First-principles data

## LaYRu2Zn (Imm2)
r2SCAN meta-GGA results
density of states within about 0.4 eV of the Fermi energy: 0.727 states/eV per atom